At the r²SCAN level, In<sub>3</sub>Ga<sub>2</sub>AlP<sub>6</sub> (P-4m2, No. 115) (on the lattice of In3Ga2AlAs6) shows a calculated E<sub>g</sub>^dir of 0.930 eV. According to r²SCAN, ScZrGe2As2 (P4mm) has an E<sub>f</sub> of -0.74 eV/atom. According to HSEsol, Pd4AuSn (C2/m) has an electronic density of states near the Fermi level (within about 0.2 eV) of 0.295 states/eV per atom. At the GAM level, GaAl3P2Sb2 (R3m) (+3.6% shear strain between [11-20] and [1-100]) shows an E(ε) − E(0) of 3.559 meV per atom and a tangential stress of 1.289 GPa. At the r²SCAN level, ZrTe (P-6m2) (-0.75% uniaxial strain along [11-20]) shows an electronic density of states near the Fermi level (within about 0.2 eV) of 0.142 states/eV per atom, an E(ε) − E(0) of 0.402 meV per atom and a uniaxial stress σ (positive in tension) of -0.738 GPa. According to HSE, CaIn2SnO6 (R3) (at 12 GPa) has a calculated band gap of 3.84 eV. At the GGA-PBEsol level, Y<sub>2</sub>Cu<sub>2</sub>Te<sub>3</sub>S (Cm, No. 8) shows a cell volume per atom of 24.6 Å³/atom. According to HSE, ZrAu<sub>2</sub>In (Pmmm, No. 47) has a calculated band gap of 0.00 eV.